Computed values

pristine Cu(111), ordered monolayer of the alkyne C6H10 (R-C≡CH → RCC* + ½ H2, R = butyl), 5.21 × 10¹⁴ molecules/cm², 2 per cell by rev-vdW-DF2 (remark: this kind of calculation missed its lab check; such changes were mostly too negative) -> change in work function on coating -2.02 eV
amorphous InGaZnO4, reaction Zn-O + H2O → Zn-OH + H-O of one molecule with one Zn-O bond, at one 1.97 Å bond picked for a low transition state, with the attacked Zn bonded to 4 O, and the leaving O to 2 Zn and 2 In at angles of 84°, 113° and 166° to the bond by rev-vdW-DF2 on r²SCAN+rVV10 geometries (remark: not checked against measurements; a learned potential made the glass; other bonds change too; the search is unsure in glasses with a metal) -> energy of the molecule beside the bond before it reacts (relative to the free gas and the empty glass) -0.20 eV
tetragonal Al$_{2}$BaSi$_{2}$ (No. 139), DFT-r2SCAN optimised crystal structure by PBEsol + Boltzmann transport with a constant mean free path (remark: the same calculation in r2SCAN missed its lab check; a component's sign depends on the scattering that is assumed) -> ordinary weak-field Hall coefficient at 295 K (negative if electron-like) (field along a) 7.98 ×10⁻¹⁰ m³/C, ordinary weak-field Hall coefficient at 295 K (negative if electron-like) (field along c) 8.61 ×10⁻¹⁰ m³/C, ordinary weak-field Hall coefficient at 295 K (negative if electron-like) (averaged over directions) 8.19 ×10⁻¹⁰ m³/C
Si$_{3}$N$_{4}$ on (001)-oriented Si, Si atom (bonded to 1 H at 1.48 Å and 3 Si at 2.31 to 2.34 Å; bonded to the added H; 5.4 Å into the Si from the interface) at a Si vacancy with added 2 H (charge -1; spin moment 1 μB; 4.3 Å into the Si from the interface) in a stack by PBEsol ΔSCF on HSE06 geometries (remark: atoms' shifts narrowly missed their lab check; one small model of the interface; the frozen core made Si's shifts 12% too large in test molecules) -> initial-state part of the Si 2p shift (relative to the same atom without the defect) -0.55 eV, final-state (screening) part of the Si 2p shift (relative to the same atom without the defect) 0.15 eV
the aqueous cleavage of the Ge-H bond of GeH(GeH3)2-H (a cluster model of germanium) by water (helped by H3PO4), 3 further explicit waters, etchant at 1 mol/L, direct path with no adduct by ωB97M-V/C-PCM//B3LYP-D4 (remark: this method missed its lab check; the change with temperature is unreliable; ωB97M-V's barriers for Ge and SiGe are far above those from measured etch rates) -> log10 of the Eyring rate per bond in s⁻¹ (80 °C, 1 mol/L of etchant) -14.6, log10 of the Eyring rate per bond in s⁻¹ (160 °C, 1 mol/L of etchant) -11.3
tetragonal Ga$_{2}$Pd$_{2}$La (No. 129), DFT-r2SCAN optimised crystal structure by DFT (PBEsol) (remark: a lower, magnetic state may exist) -> mean Fermi velocity 4.79 ×10⁵ m/s
reaction SiF$_{3}$(CH(SiH$_{3}$)$_{2}$) + H$_{2}$O → SiF$_{3}$(OH) + SiH$_{3}$(CH$_{2}$SiH$_{3}$) in aqueous solution, 1 molar in pure water, molecules treated as undissociated, explicit solvent omitted by DLPNO-CCSD(T)/CBS//B3LYP-D4 plus ωB97M-V/SMD solvation (remark: checked against only a few measurements) -> Gibbs energy of reaction at 25 °C -85.4 kJ/mol
adsorbed Ta(HF)NF$_{2}$ on ε-TaN(10$\bar{1}$1) (N termination) by rev-vdW-DF2 (remark: some starts fell apart, so it may be short-lived) -> Ta-N bond length within the adsorbate 1.97 Å
β-Si$_{3}$N$_{4}$ (No. 176), missing silicon atom paired with an interstitial oxygen atom, charge -3, spin 1/2, about Cs symmetry, nucleus: Si with 4 N at 1.73 to 1.75 Å, 2.86 Å from the atom with the most spin by r²SCAN on HSE06 geometries (remark: the isotropic part lacks core polarization) -> isotropic ²⁹Si hyperfine coupling a 0.26 MHz, axial ²⁹Si hyperfine coupling b (A∥ = a + 2b) -0.65 MHz
five-coordinate site of α-AlF$_{3}$(01$\bar{1}$2), reaction Al* + F* + CH3SH(g) → Al(SCH3)* + HF(g) at a top Al atom (originally bonded to 5 F), surface unit cell of 1.92 nm² by rev-vdW-DF2//r²SCAN+rVV10 (remark: not checked against measurements) -> reaction energy of the ligand's uptake 0.67 eV
gas-phase reaction Se(NEt2)2 → SeH(NEt2) + EtN=CHMe by PBE0-D3(BJ) (remark: not checked against measurements) -> activation enthalpy at 298 K (one step) 187.1 kJ/mol, activation entropy at 298 K and 1 bar (one step) 9 J/(mol K)
amorphous phase of In-Ga-Zn-O with 1:4:1 cation stoichiometry, H atom (neighbours Ga at 1.74 Å (which has 4 O), Ga at 1.81 Å (4 O); nearest O at 2.44 and 2.44 Å) at an O vacancy holding one H (charge 0; as H on metal; the missing O was bonded to 3 Ga; nearest metals Ga at 1.8 Å, Ga at 2.0 Å, Ga at 2.3 Å, In at 2.9 Å and Zn at 3.1 Å) by LAK on r²SCAN geometries (remark: a learned potential made the glass; the structure isn't a minimum in HSE06; this form is never the stable one in HSE06) -> net s spin on the atom (in its PAW sphere) 0.002 electrons
gas-phase oxidative addition Ir(MeCp) + HI → IrH(MeCp)I by ωB97X-D3(BJ) -> activation entropy at 298 K and 1 bar (from separated reactants, triplet path) -130.0 J/(mol K), zero-point contribution to the activation enthalpy (from separated reactants, triplet path) 1.9 kJ/mol
an extra Cu atom in amorphous InGaZnO4, charge +1, Fermi level at mid-gap, mean over cells' lowest sites by r²SCAN+rVV10 on r²SCAN geometries (remark: not checked against measurements; a learned potential made the glass) -> solution energy (against bulk Cu) -0.66 eV, solution energy (against a free Cu atom) -4.79 eV
amorphous TiO2 with 4.1 OH per nm², MoCl5 adsorbed on a full inhibitor layer of 3-hexyne (bound by hexyne + H* → C6H11*; 2.7 per nm²), less one molecule per cell,, 1.46 nm² cell by transition-state theory on HSE06-D3(BJ)//r²SCAN+rVV10 (remark: not checked against measurements; one patch of a glass that a learned potential made; with estimated vibrations) -> Arrhenius activation energy of molecular desorption (400 °C) 1.43 eV, log10 of the rate constant of molecular desorption in s⁻¹ (250 °C) 3.2, log10 of the rate constant of molecular desorption in s⁻¹ (400 °C) 6.3, log10 of the rate constant of molecular desorption in s⁻¹ (550 °C) 8.3
cubic BAs, interstitial sodium atom, Δμ$_{i}$ = 0 for all elements, relative to the elemental phases by hybrid DFT (HSE06) (remark: a lower state may be missing; not checked against measurements) -> formation energy with Fermi level in mid gap 4.16 eV, most stable charge with Fermi level in mid gap 1 e, formation energy with Fermi level at valence band top (charge +1) 3.25 eV
gas-phase dissociative ionization e⁻ + CH2(SiMe3)2 → (CH3)3SiCH2Si(CH2)(CH3)2 + H⁺ + 2 e⁻, parent molecule: bis(trimethylsilyl)methane by PBE0-D3(BJ)//ωB97X-D3(BJ) (remark: not checked against measurements) -> thermochemical threshold energy at 0 K 17.80 eV
intermediate minimum on the potential energy surface for the gas-phase ligand exchange HfF4 + AlCl3 → HfClF3 + AlCl2F, on the singlet surface, new bonds made with the old ones still present by PBE0-D3(BJ)//ωB97X-D3(BJ) (remark: not checked against measurements) -> enthalpy at 298 K relative to the separated reactants -126.4 kJ/mol
monoclinic ZrHfO$_{4}$ (No. 7), interstitial gallium atom, ordered phase of the alloy, lowest-energy point on the hopping path by DFT (PBEsol) (remark: a rival form or path lies close; not checked against measurements) -> lowest principal value of the elastic dipole (positive if it expands the crystal) (charge +3, Fermi level at the valence band top) 13.8 eV, middle principal value of the elastic dipole (positive if it expands the crystal) (charge +3, Fermi level at the valence band top) 17.4 eV, highest principal value of the elastic dipole (positive if it expands the crystal) (charge +3, Fermi level at the valence band top) 36.1 eV
isolated Ba⁰–Bi⁰ atom pair, lowest state found, referenced to the free atoms by scalar-relativistic ωB97M-V (remark: not checked against measurements) -> interaction energy (0.4 Å apart) 9635.4 eV, interaction energy (0.45 Å apart) 6798.6 eV, interaction energy (0.5 Å apart) 4952.8 eV, interaction energy (0.6 Å apart) 2746.9 eV, interaction energy (0.7 Å apart) 1605.5 eV, interaction energy (0.8 Å apart) 991.7 eV
a-HfO$_{2}$/a-SiO$_{2}$ stack, O atom (bonded to 3 Hf at 2.02 to 2.11 Å; 2.0 Å from the defect's centre; 3.4 Å into the amorphous HfO2 from the interface) at an O vacancy (charge +1; spin moment 1 μB; 2.7 Å into the amorphous HfO2 from the interface) in a stack by PBEsol ΔSCF on HSE06 geometries (remark: atoms' shifts narrowly missed their lab check; one small model of the interface; the mean of any spin-split line; includes a wider rearrangement of the stack) -> core-level O 1s binding-energy shift (relative to the same atom without the defect) 0.49 eV
gaseous Al(nPr)Cl⁻, singlet, anion of: chloro(propyl)aluminium by ωB97X-D3(BJ) -> Al-C distance (center to ligand) 2.049 Å, Al-Cl distance 2.303 Å, C-Al-Cl angle 97 degrees
the gas-phase dissociation GaHBr2⁻ → GaBr2⁻ + H by ωB97M-V//ωB97X-D3(BJ) (remark: not checked against measurements) -> dissociation energy at 0 K 1.41 eV
fcc Rh(111)/C (3.6 atoms/nm²)/fcc Rh(111) interface, aligned leads with parallel close-packed rows, layers given bottom to top by DFT (r2SCAN) (remark: an idealized interface) -> net Bader charge per area of the C -2.1 e/nm²
alpha-MoTe$_{2}$, yttrium incorporated on the molybdenum sublattice by hybrid DFT (HSE06) -> distance from the Y atom to its nearest neighbour, Te (charge -3) 2.89 Å, displacement of the Y atom from the lattice site (charge -3) 0.00 Å
F⁻-assisted Si–O hydrolysis step in the aqueous etching of SiO$_{2}$ (modeled by the SiF$_{3}$-OSiH$_{3}$ cluster), microsolvated by 3 extra waters, 1 mol/L etchant, associative route by PBE0-D3(BJ)/SMD//B3LYP-D4 (remark: this method missed its lab check) -> Gibbs energy of the reactant complex relative to the separated reactants (25 °C) 34.7 kJ/mol, Gibbs energy of the first intermediate relative to the separated reactants (adduct, 25 °C) -30.3 kJ/mol, Gibbs energy of the second transition state relative to the separated reactants (Si-O forms, 25 °C) -9.1 kJ/mol, Gibbs energy of the second intermediate relative to the separated reactants (adduct, 25 °C) -24.2 kJ/mol, Gibbs energy of the third intermediate relative to the separated reactants (adduct, 25 °C) 6.3 kJ/mol, Gibbs energy of the fourth transition state relative to the separated reactants (Si-F breaks and H transfer, 25 °C) 25.3 kJ/mol
PbTa3S6 (P63/mcm), r2SCAN structure by PBEsol + Boltzmann transport with a constant mean free path (remark: the same calculation in r2SCAN missed its lab check; so anisotropic that a polycrystal's value can lie far from the mean) -> ordinary weak-field Hall coefficient at 295 K (negative if electron-like) (field along a) 9.02 ×10⁻¹⁰ m³/C, ordinary weak-field Hall coefficient at 295 K (negative if electron-like) (field along c) 15.8 ×10⁻¹⁰ m³/C, ordinary weak-field Hall coefficient at 295 K (negative if electron-like) (averaged over directions) 11.3 ×10⁻¹⁰ m³/C
non-polar orthorhombic (Pbcn) HfO2 with Al on 12.5% of the cation sites and compensating vacancies on 3.12% of the O sites, with the dopants filling adjacent cation planes in turn, normal to the polar phase's c axis, stress-free, Hf28Al4O62 cell by DFT (PBEsol) (remark: not checked against measurements) -> energy relative to the polar Pca21 phase 44.7 meV per formula unit
pristine MgO(100), surface Mg atom (bonded to 5 O; 2.2 Å below the adsorbate-free surface's top heavy atom) beside intact adsorbed SiCl4, adsorption density 0.71 nm⁻² by HSE06 ΔSCF on r²SCAN+rVV10 geometries (remark: its lab check passed, but had no case like this; a bond of the surface opens) -> core-level Mg 2p3/2 binding-energy shift (relative to the substrate's own line) 0.50 eV
gas-phase dissociative electron attachment e⁻ + NMe2Pr → (CH3)2NCH2CH2⁻ + CH3, parent molecule: N,N-dimethylpropylamine by r²SCAN-D4//ωB97X-D3(BJ) (remark: not checked against measurements) -> thermochemical threshold energy at 0 K 3.31 eV
amorphous Ga-Zn oxide (Ga:Zn = 1:1), Ga atom (neighbours O at 1.82, 1.85, 1.86 and 1.93 Å; nearest metal Ga at 2.83 Å; 4.56 Å from the defect) at an O vacancy (charge +1; the missing O was bonded to 2 Ga and 1 Zn; nearest metals Ga at 1.8 Å, Zn at 2.1 Å, Ga at 2.6 Å, Zn at 3.2 Å and Ga at 3.5 Å) by HSE06 on r²SCAN geometries (remark: a learned potential made the glass; this form is never the stable one in HSE06) -> net s spin on the atom (in its PAW sphere) 0.004 electrons, net p spin on the atom (in its PAW sphere) 0.005 electrons, net d spin on the atom (in its PAW sphere) 0.001 electrons
H-covered Al0.25Ga0.75N(000-1), reaction Mg(C5H5)2(g) + H* → MgC5H5* + C5H6(g) (exchange with a surface group; the molecule's C atom bonds to the surface group's H atom, and the rest of the molecule stays on the surface) at a surface N atom, H on three top atoms in four, 1.04 nm² cell by rev-vdW-DF2//r²SCAN+rVV10 (remark: not checked against measurements; one random arrangement of the alloy) -> adsorption energy before reaction (negative if bound) -0.72 eV, reaction energy (from the separated reactants to the separated products) -0.07 eV, reaction energy (from the separated reactants to the adsorbed products, before desorption) 0.34 eV